DFT results

Formula & Space group & Case & Method & Volume [Å³/atom] \\
\hline
Hf3ZrMo8 & R3m & -0.8% biaxial strain in the (0001) plane & PET-OMAD-S (machine-learned potential) & 17.5 \\
Al3GaY2N6 & No. 8 & - & GGA-PBEsol & 12.7 \\